Calculated properties

We ran r²SCAN on an extra Sb atom in amorphous AlN (charge +1, mean over cells' lowest sites) (remark: this method missed its lab check; a learned potential made the glass) and found that its distance from Sb to its nearest atom is 2.12 Å.